DFT results

Formula  System  Theory  Remark  Isotropic part of the zinc-67 hyperfine coupling [MHz]  ⁶⁷Zn anisotropic hyperfine constant b (A∥ = a + 2b) [MHz]
zincite (ZnO)  Pd_Zn center, charge 0, spin 1, about Cs symmetry, nucleus: Zn with 4 O at 1.97 to 1.98 Å, 3.2 Å from the atom with the most spin  DFT-HSE06  the isotropic part lacks core polarization  -2.18  -0.19